Relaxed structures from a DFT study of C2H5 adsorbed on Si-terminated HfSi(210) (axes b < c < a)

They can include metastable forms and reference structures, such as a clean host or a free molecule. Learned potentials proposed many of the starting structures, and made any amorphous part.

A slab (C2H5Hf24Si24), relaxed in rev-vdW-DF2 with the first 20 atoms held:
55
Lattice="11.48 0 0 -4.7718 9.3161 0 0 0 22.5" pbc="T T F"
Si 0.788 1.233 6
Si 4.815 4.577 6
Si -1.598 5.891 6
Si 2.429 9.235 6
Hf 9.566 1.217 6.156
Hf 3.223 2.393 6.156
Hf 7.18 5.875 6.156
Hf 0.837 7.051 6.156
Hf 6.514 2.595 6.669
Hf 0.172 3.771 6.669
Hf 4.129 7.253 6.669
Hf -2.214 8.428 6.669
Si 4.923 0.411 6.825
Si 8.95 3.754 6.825
Si 2.537 5.069 6.825
Si 6.564 8.412 6.825
Si 2.329 3.303 8.543
Si 7.395 4.618 8.543
Si -0.057 7.961 8.543
Si 5.009 9.276 8.543
Hf 4.69 4.616 8.741
Hf 0.74 1.112 8.761
Hf -1.641 5.768 8.755
Hf 2.305 9.269 8.763
Hf 4.033 1.347 9.238
Hf 1.644 5.998 9.227
Hf 6.799 7.141 9.242
Hf 9.182 2.483 9.254
Si 0.079 3.759 9.349
Si -2.305 8.424 9.347
Si 6.461 2.528 9.359
Si 4.079 7.179 9.425
Hf 2.239 3.345 11.175
Hf 7.399 4.537 11.186
Hf -0.135 8.006 11.174
Hf 4.997 9.199 11.191
Si 4.956 3.325 11.317
Si -2.52 6.75 11.343
Si -0.141 2.083 11.367
Si 2.576 7.984 11.356
Hf 1.607 0.102 11.623
Hf 6.753 1.245 11.629
Hf -0.798 4.752 11.618
Hf 4.355 5.882 11.912
Si 1.568 5.876 12.021
Si 6.698 7.226 12.031
Si 4.004 1.212 12.058
Si 9.048 2.544 12.07
C 4.3 5.878 14.165
H 3.648 5.032 14.455
H 5.325 5.58 14.463
H 2.849 7.438 14.673
H 4.527 8.004 14.661
C 3.883 7.146 14.92
H 3.935 7.02 16.015

A slab (C2H5Hf24Si24), relaxed in rev-vdW-DF2 with the first 20 atoms held:
55
Lattice="11.48 0 0 -4.7718 9.3161 0 0 0 22.5" pbc="T T F"
Si 0.788 1.233 6
Si 4.815 4.577 6
Si -1.598 5.891 6
Si 2.429 9.235 6
Hf 9.566 1.217 6.156
Hf 3.223 2.393 6.156
Hf 7.18 5.875 6.156
Hf 0.837 7.051 6.156
Hf 6.514 2.595 6.669
Hf 0.172 3.771 6.669
Hf 4.129 7.253 6.669
Hf -2.214 8.428 6.669
Si 4.923 0.411 6.825
Si 8.95 3.754 6.825
Si 2.537 5.069 6.825
Si 6.564 8.412 6.825
Si 2.329 3.303 8.543
Si 7.395 4.618 8.543
Si -0.057 7.961 8.543
Si 5.009 9.276 8.543
Hf 2.299 9.264 8.743
Hf 0.743 1.103 8.771
Hf 4.684 4.613 8.752
Hf -1.65 5.76 8.761
Hf 1.638 5.992 9.238
Hf 4.047 1.329 9.271
Si 6.456 2.524 9.345
Hf 9.18 2.485 9.253
Si 0.08 3.748 9.349
Hf 6.788 7.143 9.255
Si 4.061 7.185 9.352
Si -2.304 8.408 9.36
Hf 2.217 3.324 11.182
Hf 7.351 4.519 11.183
Hf -0.159 7.937 11.167
Hf 4.96 9.178 11.194
Si 4.922 3.341 11.268
Si -0.165 2.058 11.375
Si -2.555 6.712 11.358
Si 2.539 7.984 11.355
Hf 1.561 0.052 11.636
Hf 6.707 1.246 11.629
Hf -0.811 4.719 11.626
Hf 4.333 5.898 11.621
Si 1.585 5.828 12.05
Si 3.956 1.169 12.14
Si 9.011 2.525 12.071
Si 6.625 7.192 12.069
H 6.169 1.398 13.737
C 5.041 1.276 13.802
H 0.274 8.443 14.234
H 4.749 2.225 14.278
C 4.777 0.078 14.722
H 3.713 0.024 14.995
H 5.366 0.154 15.65

A slab (C2H5Hf24Si24), relaxed in rev-vdW-DF2 with the first 20 atoms held:
55
Lattice="11.48 0 0 -4.7718 9.3161 0 0 0 22.5" pbc="T T F"
Si 0.788 1.233 6
Si 4.815 4.577 6
Si -1.598 5.891 6
Si 2.429 9.235 6
Hf 9.566 1.217 6.156
Hf 3.223 2.393 6.156
Hf 7.18 5.875 6.156
Hf 0.837 7.051 6.156
Hf 6.514 2.595 6.669
Hf 0.172 3.771 6.669
Hf 4.129 7.253 6.669
Hf -2.214 8.428 6.669
Si 4.923 0.411 6.825
Si 8.95 3.754 6.825
Si 2.537 5.069 6.825
Si 6.564 8.412 6.825
Si 2.329 3.303 8.543
Si 7.395 4.618 8.543
Si -0.057 7.961 8.543
Si 5.009 9.276 8.543
Hf 2.301 9.268 8.748
Hf 0.735 1.113 8.752
Hf 4.686 4.611 8.755
Hf -1.652 5.763 8.756
Hf 4.042 1.347 9.25
Hf 9.195 2.482 9.224
Hf 1.636 5.996 9.246
Hf 6.784 7.145 9.222
Si 4.061 7.175 9.348
Si -2.312 8.435 9.328
Si 6.47 2.528 9.359
Si 0.082 3.767 9.395
Hf 2.276 3.341 11.194
Si -2.537 6.838 11.194
Hf -0.121 8.014 11.177
Hf 5.01 9.16 11.164
Si -0.117 2.087 11.345
Hf 7.475 4.52 11.288
Si 2.584 7.968 11.346
Si 4.996 3.335 11.373
Hf 1.601 0.107 11.616
Hf 6.744 1.222 11.61
Hf 4.363 5.902 11.619
Hf -0.882 4.746 11.736
Si 9.069 2.379 11.963
Si 6.678 7.217 12.035
Si 4.003 1.202 12.065
Si 1.592 5.846 12.061
C -2.52 5.081 13.464
H -0.435 4.162 13.749
H 7.984 4.578 13.66
H -2.634 6.13 13.762
C -1.42 4.409 14.285
H -1.718 3.429 14.679
H -1.076 5.059 15.102

A slab (C2H5Hf24Si24), relaxed in rev-vdW-DF2 with the first 20 atoms held:
55
Lattice="11.48 0 0 -4.7718 9.3161 0 0 0 22.5" pbc="T T F"
Si 0.788 1.233 6
Si 4.815 4.577 6
Si -1.598 5.891 6
Si 2.429 9.235 6
Hf 9.566 1.217 6.156
Hf 3.223 2.393 6.156
Hf 7.18 5.875 6.156
Hf 0.837 7.051 6.156
Hf 6.514 2.595 6.669
Hf 0.172 3.771 6.669
Hf 4.129 7.253 6.669
Hf -2.214 8.428 6.669
Si 4.923 0.411 6.825
Si 8.95 3.754 6.825
Si 2.537 5.069 6.825
Si 6.564 8.412 6.825
Si 2.329 3.303 8.543
Si 7.395 4.618 8.543
Si -0.057 7.961 8.543
Si 5.009 9.276 8.543
Hf 0.731 1.113 8.754
Hf 4.683 4.621 8.764
Hf -1.65 5.765 8.755
Hf 2.294 9.275 8.752
Hf 4.029 1.34 9.245
Hf 9.171 2.482 9.246
Hf 1.64 5.996 9.246
Si 0.076 3.757 9.349
Hf 6.795 7.167 9.283
Si -2.307 8.424 9.341
Si 6.444 2.536 9.352
Si 4.06 7.194 9.363
Hf 2.217 3.322 11.189
Hf 7.345 4.516 11.187
Hf -0.165 7.986 11.179
Hf 4.932 9.21 11.172
Si -2.538 6.701 11.261
Si -0.16 2.053 11.364
Si 4.924 3.321 11.378
Si 2.534 7.98 11.355
Hf 1.578 0.056 11.633
Hf 6.713 1.245 11.621
Hf -0.809 4.728 11.627
Hf 4.31 5.898 11.632
Si 3.96 1.18 12.066
Si 9.011 2.541 12.055
Si 1.581 5.835 12.064
Si 6.613 7.185 12.151
C 7.311 8.035 13.816
H -3.574 9.002 13.751
H -2.442 6.77 14.251
H 6.388 8.376 14.313
C -3.373 7.102 14.733
H 7.517 6.206 14.976
H -3.108 7.608 15.675

A slab (C2H5Hf24Si24), relaxed in rev-vdW-DF2 with the first 20 atoms held:
55
Lattice="11.48 0 0 -4.7718 9.3161 0 0 0 22.5" pbc="T T F"
Si 0.788 1.233 6
Si 4.815 4.577 6
Si -1.598 5.891 6
Si 2.429 9.235 6
Hf 9.566 1.217 6.156
Hf 3.223 2.393 6.156
Hf 7.18 5.875 6.156
Hf 0.837 7.051 6.156
Hf 6.514 2.595 6.669
Hf 0.172 3.771 6.669
Hf 4.129 7.253 6.669
Hf -2.214 8.428 6.669
Si 4.923 0.411 6.825
Si 8.95 3.754 6.825
Si 2.537 5.069 6.825
Si 6.564 8.412 6.825
Si 2.329 3.303 8.543
Si 7.395 4.618 8.543
Si -0.057 7.961 8.543
Si 5.009 9.276 8.543
Hf 0.74 1.109 8.76
Hf 4.688 4.623 8.753
Hf -1.643 5.764 8.756
Hf 2.306 9.268 8.758
Hf 4.032 1.343 9.235
Hf 1.649 5.997 9.229
Hf 6.803 7.14 9.235
Hf 9.185 2.48 9.256
Si 0.08 3.756 9.349
Si -2.305 8.421 9.345
Si 6.46 2.529 9.355
Si 4.076 7.181 9.415
Hf 2.236 3.343 11.177
Hf 7.405 4.537 11.185
Hf -0.132 8.007 11.175
Hf 4.995 9.193 11.194
Si 4.957 3.322 11.29
Si -2.508 6.748 11.341
Si 2.567 7.983 11.333
Si -0.141 2.078 11.366
Hf 1.612 0.101 11.623
Hf 6.751 1.239 11.617
Hf -0.797 4.744 11.621
Hf 4.358 5.913 11.877
Si 1.569 5.861 12.018
Si 6.718 7.218 12.023
Si 4.012 1.217 12.063
Si 9.045 2.54 12.072
H 4.929 4.585 13.506
C 4.143 6.614 14.074
C 4.646 5.239 14.419
H 3.112 6.806 14.388
H 4.797 7.424 14.407
H 3.902 4.605 14.922
H 5.591 5.237 14.98
